DFT results

Within PET-OMat-S (machine-learned potential), HfZrN2 (P4/mmm) is found to have an energy of mixing from HfN and ZrN in the Fm-3m structure of 1.442 meV/atom.